Computed values

Calculations on the reaction [C2H3O2]* + HfCl4 → Cl* + [C2H3O2]HfCl3* at a full inhibitor layer of acetic acid (bound by AcOH → C2H3O2* + ½ H2; 7.4 per nm²) on W (110), bare (cell footprint 1.48 nm², gas pressure set to 10 Pa) with transition-state theory on r²SCAN+rVV10 (remark: not checked against measurements; a chelated product may be lower; an unconfirmed saddle; with estimated vibrations) yield a log₁₀ of the net reaction rate per surface site (s⁻¹) at 150 °C, side reactions ignored of -24.0, a log₁₀ of the net reaction rate per surface site (s⁻¹) at 250 °C, side reactions ignored of -19.7 and a log₁₀ of the net reaction rate per surface site (s⁻¹) at 350 °C, side reactions ignored of -16.7.

With transition-state theory on rev-vdW-DF2//r²SCAN+rVV10, we obtain for the reaction Ru(chd)(CO)3 → C9H7O3Ru* + H* (by C-H scission, on the surface's metal atoms; Ru(chd)(CO)3 = tricarbonyl(1,3-cyclohexadiene)ruthenium) at a full inhibitor layer of butanethiol (bound by BuSH → C4H9S* + ½ H2; 5.6 per nm²) on pristine (100) surface of TiN (cell footprint 1.78 nm², gas pressure set to 10 Pa) (remark: not checked against measurements; from a constrained structure, not a true saddle; its electronic state is in doubt; the final products' energy is unknown; the inhibitors move aside, over an unknown barrier; the reference layer relaxed to a lower form; with estimated vibrations) a log₁₀ of the net reaction rate per surface site (s⁻¹) at 150 °C, side reactions ignored of -64.0, a log₁₀ of the net reaction rate per surface site (s⁻¹) at 250 °C, side reactions ignored of -52.1 and a log₁₀ of the net reaction rate per surface site (s⁻¹) at 350 °C, side reactions ignored of -44.0.

Calculations on the reaction O-[C3H9Si]* + Hf(MeCp)2Me(OMe) → O-Hf(MeCp)2(OMe)* + [C3H9Si]Me (Hf(MeCp)2Me(OMe) = methoxo(methyl)bis(methylcyclopentadienyl)hafnium) at a full inhibitor layer of (dimethylamino)trimethylsilane (bound by SiMe3(NMe2) + H* → SiC3H9* + C2H7N; 2.8 per nm²), less one molecule per cell, on amorphous SiO2 with 4.1 OH per nm² (1.45 nm² cell, gas at 10 Pa) with transition-state theory on optB88-vdW//r²SCAN+rVV10 (remark: not checked against measurements; a spectator ligand has slipped on or left its metal; an unconfirmed saddle; one patch of a glass that a learned potential made; the separated products may be too high; the slab has a lower form; with estimated vibrations) yield a log₁₀ of the net reaction rate per surface site (s⁻¹) at 150 °C, side reactions ignored of -18.5, a log₁₀ of the net reaction rate per surface site (s⁻¹) at 250 °C, side reactions ignored of -15.7 and a log₁₀ of the net reaction rate per surface site (s⁻¹) at 350 °C, side reactions ignored of -13.8.

With transition-state theory on r²SCAN+rVV10, we obtain for the reaction Mo(CO)6 → MoC6O6(NH2)* (in which the surface's Si-N bond parts, with what it took from the surface in brackets) at a full inhibitor layer of methanesulfonic acid (bound by MeSO3H + NH2* → CH3SO3* + NH3; 3.4 per nm²) on non-crystalline Si₃N₄ with 4.3 surface NH₂ and 4.3 surface NH per square nanometer (cell footprint 1.16 nm², gas pressure set to 10 Pa) (remark: not checked against measurements; an unconfirmed saddle; its edge-sharing tetrahedra may be unusually reactive; one patch of a glass that a learned potential made; the product can fall back, so it assumes a further step that takes 1 s; the slab has a lower form; with estimated vibrations) a log₁₀ of the net reaction rate per surface site (s⁻¹) at 150 °C, side reactions ignored of -21.5, a log₁₀ of the net reaction rate per surface site (s⁻¹) at 250 °C, side reactions ignored of -17.5 and a log₁₀ of the net reaction rate per surface site (s⁻¹) at 350 °C, side reactions ignored of -15.3.

Calculations on the reaction C4H12NOSi* + H* → C4H13NOSi at a full inhibitor layer of bis(dimethylamino)dimethylsilane (bound by SiMe2(NMe2)2 + H* → SiC4H12N* + C2H7N; 2.0 per nm²) on amorphous TiO₂ surface with an OH density of 4.1 nm⁻² (surface cell area 1.46 nm²) with transition-state theory on rev-vdW-DF2//r²SCAN+rVV10 (remark: r2SCAN+rVV10 missed its lab check on layers' densities and losses; a higher saddle may lie on the way; one patch of a glass that a learned potential made; the loss may only thin the layer) yield a log₁₀ of the net reaction rate per surface site (s⁻¹) at 150 °C, side reactions ignored of 3.2, a log₁₀ of the net reaction rate per surface site (s⁻¹) at 250 °C, side reactions ignored of 4.9, a log₁₀ of the net reaction rate per surface site (s⁻¹) at 350 °C, side reactions ignored of 6.0 and a log₁₀ of the net reaction rate per surface site (s⁻¹) at 450 °C, side reactions ignored of 6.9.

With transition-state theory on r²SCAN+rVV10, we obtain for the reaction HfCp2Cl2 → Hf(C5H5)2Cl* + Cl* (HfCp2Cl2 = dichlorobis(cyclopentadienyl)hafnium) at a full inhibitor layer of bis(dimethylamino)dimethylsilane (bound by SiMe2(NMe2)2 → SiC6H17N2* + ½ H2; 1.9 per nm²) on Ru (0001), bare (cell footprint 1.57 nm², gas pressure set to 10 Pa) (remark: not checked against measurements; a product has no bond to the surface, and might desorb; an unconfirmed saddle; its electronic state is in doubt; the inhibitors move aside, over an unknown barrier; the product can fall back, so it assumes a further step that takes 1 s; with estimated vibrations) a log₁₀ of the net reaction rate per surface site (s⁻¹) at 150 °C, side reactions ignored of -16.9, a log₁₀ of the net reaction rate per surface site (s⁻¹) at 250 °C, side reactions ignored of -16.4 and a log₁₀ of the net reaction rate per surface site (s⁻¹) at 350 °C, side reactions ignored of -16.1.

Calculations on the reaction O-H* + Ru(EtCp)2 → O-Ru(EtCp)* + EtCpH (Ru(EtCp)2 = bis(ethylcyclopentadienyl)ruthenium) at a full inhibitor layer of acetic acid (bound by AcOH + OH* → C2H3O2* + H2O; 5.4 per nm²), less one molecule per cell, on amorphous Al₂O₃ surface with an OH density of 7.2 nm⁻² (cell footprint 1.11 nm², gas pressure set to 10 Pa) with transition-state theory on optB88-vdW//r²SCAN+rVV10 (remark: not checked against measurements; from a constrained structure, not a true saddle; one patch of a glass that a learned potential made; the reference layer relaxed to a lower form; the slab has a lower form; with estimated vibrations) yield a log₁₀ of the net reaction rate per surface site (s⁻¹) at 150 °C, side reactions ignored of -19.1, a log₁₀ of the net reaction rate per surface site (s⁻¹) at 250 °C, side reactions ignored of -15.9 and a log₁₀ of the net reaction rate per surface site (s⁻¹) at 350 °C, side reactions ignored of -13.7.

Calculations on the reaction BuCN → C5H8N* + H* (by C-H scission; BuCN = pentanenitrile) on Mo (110), bare (cell footprint 1.12 nm², gas pressure set to 10 Pa) with transition-state theory on optB88-vdW//r²SCAN+rVV10 (remark: r2SCAN+rVV10 missed its lab check on sticking probabilities; assumes that the H is carried off) yield a log₁₀ of the net reaction rate per surface site (s⁻¹) at 150 °C, side reactions ignored of 3.7, a log₁₀ of the net reaction rate per surface site (s⁻¹) at 250 °C, side reactions ignored of 4.4, a log₁₀ of the net reaction rate per surface site (s⁻¹) at 350 °C, side reactions ignored of 4.4 and a log₁₀ of the net reaction rate per surface site (s⁻¹) at 450 °C, side reactions ignored of 4.3.

With transition-state theory on HSE06-D3(BJ)//r²SCAN+rVV10, we obtain for the reaction O-H* + HfCl4 → O-HfCl3* + HCl at a full inhibitor layer of bis(dimethylamino)dimethylsilane (bound by SiMe2(NMe2)2 + H* → SiC4H12N* + C2H7N; 1.4 per nm²) on Cu2O(100) with 5.6 bridging OH per nm² (a model of copper's native oxide) (1.43 nm² cell, gas at 10 Pa) (remark: not checked against measurements; with estimated vibrations) a log₁₀ of the net reaction rate per surface site (s⁻¹) at 150 °C, side reactions ignored of -0.2, a log₁₀ of the net reaction rate per surface site (s⁻¹) at 250 °C, side reactions ignored of 2.3 and a log₁₀ of the net reaction rate per surface site (s⁻¹) at 350 °C, side reactions ignored of 3.7.

With transition-state theory on rev-vdW-DF2//r²SCAN+rVV10, we obtain for the reaction SiMe3(NEt2) → SiMe3* + NEt2* (SiMe3(NEt2) = (diethylamino)trimethylsilane) on Cu (111), bare (cell footprint 0.88 nm², gas pressure set to 10 Pa) (remark: this method missed its lab check on sticking probabilities; crowded by its periodic images; the product can fall back, so it assumes a further step that takes 1 s; with estimated vibrations) a log₁₀ of the net reaction rate per surface site (s⁻¹) at 150 °C, side reactions ignored of -16.0, a log₁₀ of the net reaction rate per surface site (s⁻¹) at 250 °C, side reactions ignored of -13.1, a log₁₀ of the net reaction rate per surface site (s⁻¹) at 350 °C, side reactions ignored of -12.1 and a log₁₀ of the net reaction rate per surface site (s⁻¹) at 450 °C, side reactions ignored of -12.3.

Calculations on the reaction O-H* + MoO2Cl2 → O-MoO2Cl* + HCl at a full inhibitor layer of trimethoxy(propyl)silane (bound by Si(nPr)(OMe)3 + H* → SiC5H13O2* + CH4O; 2.5 per nm²), less one molecule per cell, on amorphous HfO₂ surface with an OH density of 6.7 nm⁻² (cell footprint 1.19 nm², gas pressure set to 10 Pa) with transition-state theory on HSE06-D3(BJ)//r²SCAN+rVV10 (remark: not checked against measurements; an unconfirmed saddle; one patch of a glass that a learned potential made; the separated products may be too high; with estimated vibrations) yield a log₁₀ of the net reaction rate per surface site (s⁻¹) at 250 °C, side reactions ignored of 4.2, a log₁₀ of the net reaction rate per surface site (s⁻¹) at 400 °C, side reactions ignored of 4.2 and a log₁₀ of the net reaction rate per surface site (s⁻¹) at 550 °C, side reactions ignored of 4.1.